Calculated properties

Within hybrid DFT (HSE06), Y replacing Sc in InCuSc (space group P6₃/mmc, no. 194) (1 out of 12) is found to have a substitution energy of -0.1 eV.